Calculations on the neutral Sc_Bi defect in scandium tin bismuth nitride Sc4SnBiN2 (P-6m2) (periodic cell with 32 atoms) with PBEsol yield a density of electronic states g(E) within roughly 0.4 eV on either side of the Fermi level of 0.528 states/eV per atom.
Calculations on the neutral Ti_In defect in Ti2Ir2In intermetallic (P4/mbm) (periodic cell with 30 atoms) with optB88-vdW yield a density of electronic states g(E) within roughly 0.4 eV on either side of the Fermi level of 0.693 states/eV per atom.